In4AlPAs4 (space group I-4m2), Sn substituting for In (next to 2 As and 2 P), 1 in 12 by optB88-vdW (remark: doubtful: it includes the strain energy of another functional's geometry) → substitution energy 0.91 eV
La4GeAs2 (space group I-42d), Pb_Ge center, 1/4 substitution by MS-PBEl (remark: doubtful: it includes the strain energy of another functional's geometry) → substitution energy 0.49 eV
Na2BSO4F3 (space group P-1), Pb_Na center (next to 3 F and 3 O), 1/8 substitution by optPBE-vdW (remark: doubtful: it includes the strain energy of another functional's geometry) → substitution energy 4.70 eV
MoReS3Te (space group Pm), Bi_Mo center (3-fold site), 1/4 substitution by DFT (r2SCAN) (remark: doubtful: it includes the strain energy of another functional's geometry) → substitution energy 4.05 eV
HfPd6Ag (space group P4/mmm), Pt_Pd center (next to 4 Ag and 8 Pd), 1/24 substitution by hybrid DFT (HSE06) → substitution energy 0.13 eV
X1-lanthanum monosilicate, Lu_La center (8-fold site), 1/8 substitution by r2SCAN+rVV10 → substitution energy 0.61 eV
Heusler NbCo2Al, Sb_Nb center, 1/8 substitution by DFT (r2SCAN) → substitution energy 1.79 eV
tetragonal diindium trisulfide, Se_S center (site 1 of 3), 1/24 substitution by vdW-DF3-opt2 → substitution energy 0.46 eV
SrAg2SnS3Se (space group P1), Bi_Sn center, 1/4 substitution by PET-OMat-S (machine-learned potential) → substitution energy 1.20 eV
SrMg2PtIn (space group I4mm), Ag_In center, 1/5 substitution by TM (remark: doubtful: it includes the strain energy of another functional's geometry) → substitution energy 0.35 eV
A15 niobium-three-tin (space group Pm-3n), Y_Nb center, 1/24 substitution by hybrid DFT (HSE06) → substitution energy 0.98 eV
gamma2-Mn5Al8, Ta_Mn center (next to 7 Al and 5 Mn), 1/10 substitution by MACE-MPA-0 (machine-learned potential) → substitution energy 0.34 eV
Rb2Cu2TiTe4 (space group C222), Cd_Cu center (site 2 of 2), 1/8 substitution by MACE-MPA-0 (machine-learned potential) → substitution energy -0.11 eV
MgV4S8 (space group F-43m), Te_S center (4-fold site), 1/32 substitution by DFT (r2SCAN) → substitution energy 1.61 eV
VMoMnFeAl (space group R3m), Ga_Al center, 1/7 substitution by hybrid DFT (HSE06) → substitution energy 0.47 eV
Sn2Si3C2Ge3 (space group C2), Ga substituting for Sn, 1 in 6 by DFT (r2SCAN) → substitution energy -0.27 eV
Pt2Zn3Sn2 (space group P6_3/mmc), Ag_Zn center (9-fold site), 1/18 substitution by DFT (PBEsol) → substitution energy 0.76 eV
Y6MoO12 (space group R-3), Se_O center (next to 4 Y), 1/36 substitution by DFT (r2SCAN) → substitution energy 5.92 eV
ZnMnSiO5 (space group P-1), Fe_Mn center (site 1 of 2), 1/4 substitution by hybrid DFT (HSE06) (remark: not the ground state; doubtful: it includes the strain energy of another functional's geometry) → substitution energy 1.33 eV
skutterudite SrRu4Sb12, Bi_Sb center, 1/24 substitution by DFT (LDA) (remark: doubtful: it includes the strain energy of another functional's geometry) → substitution energy 0.44 eV
YB2C (space group Pbam), P_B center (next to 1 B and 2 C), 1/16 substitution by hybrid DFT (HSE06) → substitution energy 1.48 eV
Ga2AlAsSe3 (space group Cm), Ge_Al center, 1/6 substitution by r2SCAN+D3(BJ)-ATM (remark: doubtful) → substitution energy 2.47 eV
Mg3TiRh4 (space group P4/mmm), Cu substituting for Rh, 1 in 16 by DFT (PBEsol) → substitution energy 0.70 eV
2H-ScCuO2 (space group P63/mmc), Nb substituting for Cu, 1 in 8 by DFT (r2SCAN) → substitution energy 1.62 eV